Relaxed structures from a DFT study of the reaction Rh(CH2CHCH2)(CO)2* + O* → Rh(CH2CHCH)(CO)2* + OH* on Rh(111) precovered with 7.9 O per nm²

They can include metastable forms and reference structures, such as a clean host or a free molecule. Learned potentials proposed many of the starting structures, and made any amorphous part.

A slab (O8Rh64), relaxed in rev-vdW-DF2 with the first 32 atoms held:
72
Lattice="10.7803 0 0 -5.3901 9.336 0 0 0 25" pbc="T T F"
Rh 0 1.556 6
Rh 2.695 1.556 6
Rh 5.39 1.556 6
Rh 8.085 1.556 6
Rh -1.347 3.89 6
Rh 1.347 3.89 6
Rh 4.043 3.89 6
Rh 6.738 3.89 6
Rh -2.695 6.224 6
Rh 0 6.224 6
Rh 2.695 6.224 6
Rh 5.39 6.224 6
Rh -4.043 8.558 6
Rh -1.348 8.558 6
Rh 1.348 8.558 6
Rh 4.043 8.558 6
Rh 1.347 0.778 8.2
Rh 4.043 0.778 8.2
Rh 6.738 0.778 8.2
Rh 9.433 0.778 8.2
Rh 0 3.112 8.2
Rh 2.695 3.112 8.2
Rh 5.39 3.112 8.2
Rh 8.085 3.112 8.2
Rh -1.347 5.446 8.2
Rh 1.347 5.446 8.2
Rh 4.043 5.446 8.2
Rh 6.738 5.446 8.2
Rh -2.695 7.78 8.2
Rh 0 7.78 8.2
Rh 2.695 7.78 8.2
Rh 5.39 7.78 8.2
Rh 5.389 0.001 10.339
Rh 4.044 7.001 10.348
Rh 0.002 0.006 10.357
Rh 2.691 0.009 10.356
Rh 8.088 0.011 10.356
Rh -1.337 2.341 10.402
Rh 1.337 2.34 10.405
Rh 4.033 2.333 10.356
Rh 6.752 2.346 10.384
Rh -2.69 4.665 10.368
Rh 0 4.655 10.402
Rh 2.691 4.663 10.357
Rh 5.39 4.66 10.371
Rh -4.035 7.006 10.37
Rh -1.351 6.983 10.384
Rh 1.339 6.994 10.357
Rh 5.39 1.513 12.515
Rh 4.067 3.877 12.533
Rh 5.315 6.268 12.532
Rh -4.02 8.543 12.533
Rh -1.31 8.579 12.514
Rh 1.303 8.584 12.512
Rh 8.018 1.506 12.647
Rh 0.009 6.307 12.647
Rh 2.736 6.289 12.552
Rh 4.006 8.49 12.552
Rh 2.766 1.515 12.686
Rh 6.647 3.879 12.652
Rh -2.732 6.307 12.651
Rh 0.004 1.496 12.835
Rh 1.402 3.916 12.837
Rh -1.382 3.909 12.854
O 6.583 5.535 13.826
O 1.477 0.584 13.897
O 9.304 0.568 13.874
O 7.91 3.033 13.892
O 2.928 3.096 13.898
O -1.367 5.636 13.891
O 1.465 5.661 13.873
O 0.01 3.106 13.972
